Q: What does r2SCAN give for a (112̄0)-oriented Sn₄GeSeTe₄ surface (space group R3m) (8.7 Å thick film)?
A: The ionization energy is 4.81 eV.

Task: estimate the PBEsol result for In₂GaP₂As (space group Imm2).
Answer: lattice constant a 4.103 Å, lattice constant b 12.27 Å, lattice constant c 5.816 Å, density 4.948 g/cm³, mean distance to the nearest neighbour 2.437 Å and shortest distance between two atoms 2.357 Å

Task: estimate the LDA result for the (11-20) surface of CdZnTe2 (space group P3m1) (6.6 Å film).
Answer: calculated smallest direct gap 2.031 eV

Q: What does r2SCAN give for a Zr dopant on a Lu site in LuInTa₂O₈ (space group P2) (substituted fraction x = 1/4)?
A: The lattice constant a is 4.921 Å, the lattice constant b is 5.759 Å, the lattice constant c is 5.194 Å, the mean distance from the doped site to its 6 nearest neighbours is 2.127 Å and the change in volume per atom is -0.150 %.

Q: What does PBE give for Pb₃S₂Se (space group C2/m)?
A: The shortest distance between two atoms is 2.987 Å.

Task: estimate the PBE result for a C dopant on a N site (site 7 of 7) in GaSc₄Al₂N₇ (space group I4mm) (14.3% C doping) (remark: doubtful).
Answer: net spin moment of the cell 0.315 μB and largest spin moment on one atom 0.096 μB

Task: estimate the PET-OMat-S (machine-learned potential) result for Na2AgIn3S6 (space group C2/m).
Answer: shear modulus (Hill average) 22.38 GPa, Young's modulus (Hill average) 58.34 GPa, highest zone-centre vibration of the computed cell 272.7 cm⁻¹, energy of mixing from NaInS2 and AgInS2 in the R-3m structure -0.863 meV/atom, Poisson's ratio (Hill average) 0.303 and longitudinal speed of sound in a polycrystal 4.189 km/s

Task: estimate the PBEsol result for a (111)-oriented L12 scandium trialuminide surface (11.8 Å thick film).
Answer: work function 4.34 eV

Task: estimate the r2SCAN+rVV10 result for GeBiSbTe₄ (space group R3m).
Answer: lattice constant a 4.282 Å and lattice constant c 42.11 Å

Task: estimate the HSE06@PBE result for a (0001)-oriented Ga₃NO₃ surface (space group P6₃/m) (6.2 Å thick film).
Answer: ionization energy 7.29 eV

Task: estimate the PBEsol result for a (110)-oriented NiCu surface (space group P4/nmm) (5.3 Å thick film).
Answer: mean distance to the nearest neighbour 2.430 Å, distance between the film's outermost nuclei 3.534 Å and shortest distance between two atoms 2.386 Å

Q: What does MEAM (force field) give for Fe₂CoNi (space group I4/mmm) (remark: doubtful: it relaxed to a cell whose proportions differ from the given one's by over 8%)?
A: The elastic constant C44 is 98.54 GPa, the Poisson's ratio (Hill average) is 0.376, the longitudinal speed of sound in a polycrystal is 5.725 km/s, the transverse speed of sound in a polycrystal is 2.556 km/s and the elastic Debye temperature is 380.0 K.